We ran PBE on monoclinic YAl3O6 (space group Cm) (constrained to the ScAl3O6 lattice) (remark: doubtful) and found that its directional harmonic mean hole mass ⟨1/m_h*⟩⁻¹ is 1.299 m_0.
When orthorhombic RuNbO4 (space group Cmmm) (+1.6% [100] uniaxial strain) is calculated with HSEsol, the magnetic moment is 0.18 μ_B/atom.